Computed values

crystal & system & theory & remark & Cl-Mo distance of the newly formed bond in the product [Å] & P-O distance of the newly formed bond in the product [Å] \\
\hline
clean α-MoO3(010) surface & ligand transfer O* + PCl3 → O-PCl2* + Cl*, which hands Cl to a top Mo atom (originally bonded to 6 O), 1.29 nm² cell & r2SCAN+rVV10 & a structure isn't fully relaxed; its electronic state is in doubt; the slab may be too thin & 2.34 & 1.54 \\